DFT results

According to LDA on r²SCAN+rVV10 geometries, a t-ZrO<sub>2</sub> (101) slab in vacuum (P42/nmc, 6 cation layers) (indexed on a 3.6 × 3.6 × 5.2 Å cell, bare, doped with 1 Sn for Zr per 45 Å² cell, dopants in the second cation layer) (remark: not checked against measurements) has a solution energy (taking up rutile SnO2 and giving off monoclinic ZrO2) of 0.326 eV per Sn and a change in vacuum-level discontinuity on dopant incorporation (surface near the dopants minus remote surface) of 0.01 eV.